DFT results

amorphous Si$_{3}$N$_{4}$ with 4.3×10¹⁴ cm⁻² NH$_{2}$ and 4.3×10¹⁴ cm⁻² NH, reaction N-[C3H7Cl2Si]* + HfCl4 → N-HfCl3* + [C3H7Cl2Si]Cl at a full inhibitor layer of trichloro(propyl)silane (bound by Si(nPr)Cl3 + H* → SiC3H7Cl2* + HCl; 2.6 per nm²), surface cell area 1.16 nm², p = 10 Pa / transition-state theory on HSE06-D3(BJ)//r²SCAN+rVV10 (remark: not checked against measurements; a higher saddle may lie on the way; its edge-sharing tetrahedra may be unusually reactive; one patch of a glass that a learned potential made; the slab has a lower form; with estimated vibrations) / lg(k/s⁻¹) for the reaction starting from the adsorbed state, 250 °C -15.2
a-SiO$_{2}$ with a surface OH coverage of 4.1 per nm², reaction Ru(PhEt)(Et-chd) → Ru(PhEt)* + Et-chd (Ru(PhEt)(Et-chd) = (1-ethyl-1,4-cyclohexadiene)(ethylbenzene)ruthenium) at a full inhibitor layer of (dimethylamino)trimethylsilane (bound by SiMe3(NMe2) + H* → SiC3H9* + C2H7N; 2.8 per nm²), less one molecule per cell,, surface cell area 1.45 nm², p = 10 Pa / transition-state theory on ωB97M-V//r²SCAN+rVV10 (remark: not checked against measurements; from a constrained structure, not a true saddle; one patch of a glass that a learned potential made; the constraint may raise the top; the slab has a lower form; the top is only rough; with estimated vibrations) / lg(k/s⁻¹) for the reaction starting from the adsorbed state, 250 °C -16.0
amorphous Al2O3 with 7.2 OH per nm², reaction HfCl4 → HfCl3* + Cl*, 1.11 nm² cell, gas at 10 Pa / transition-state theory on rev-vdW-DF2//r²SCAN+rVV10 (remark: this method missed its lab check on sticking probabilities; includes a surface proton's move; one patch of a glass that a learned potential made; other bonds change too; the slab has a lower form) / lg(k/s⁻¹) for the reaction starting from the adsorbed state, 250 °C 11.6
bare Ru(0001) slab, reaction Hf(NMe2)4 → Hf(NMe2)3* + NMe2* (Hf(NMe2)4 = tetrakis(dimethylamido)hafnium) at a full inhibitor layer of ethanol (bound by EtOH → C2H5O* + ½ H2; 5.7 per nm²), surface cell area 1.57 nm², p = 10 Pa / transition-state theory on rev-vdW-DF2//r²SCAN+rVV10 (remark: not checked against measurements; from a constrained structure, not a true saddle; the inhibitors move aside, over an unknown barrier; with estimated vibrations) / lg(k/s⁻¹) for the reaction starting from the adsorbed state, 250 °C -18.3
bare W(110) slab, reaction [C8H20NSi]* + HfCl4 → Cl* + [C8H20NSi]HfCl3* at a full inhibitor layer of butyl(dimethylamino)dimethylsilane (bound by SiMe2(nBu)(NMe2) → SiC8H20N* + ½ H2; 2.0 per nm²), surface cell area 1.48 nm², p = 10 Pa / transition-state theory on optB88-vdW//r²SCAN+rVV10 (remark: not checked against measurements; from a constrained structure, not a true saddle; with estimated vibrations) / lg(k/s⁻¹) for the reaction starting from the adsorbed state, 250 °C -0.7
bare Cu(111) slab, reaction Ru(tmm)(CO)3 → Ru(tmm)(CO)2* + CO* (Ru(tmm)(CO)3 = tricarbonyl(trimethylenemethane)ruthenium) at a full inhibitor layer of butylamine (bound by BuNH2 → C4H10N* + ½ H2; 6.1 per nm²), surface cell area 1.48 nm², p = 10 Pa / transition-state theory on rev-vdW-DF2//r²SCAN+rVV10 (remark: not checked against measurements; a surface atom is drawn up, over an unknown barrier; from a constrained structure, not a true saddle; with estimated vibrations) / lg(k/s⁻¹) for the reaction starting from the adsorbed state, 250 °C -33.6
a-HfO$_{2}$ with a surface OH coverage of 6.7 per nm², reaction O-H* + HfCl4 → O-HfCl3* + HCl at a full inhibitor layer of trimethoxy(propyl)silane (bound by Si(nPr)(OMe)3 + H* → SiC5H13O2* + CH4O; 2.5 per nm²), surface cell area 1.19 nm², p = 10 Pa / transition-state theory on HSE06-D3(BJ)//r²SCAN+rVV10 (remark: not checked against measurements; from a constrained structure, not a true saddle; one patch of a glass that a learned potential made; the true top may be higher; with estimated vibrations) / lg(k/s⁻¹) for the reaction starting from the adsorbed state, 250 °C -2.2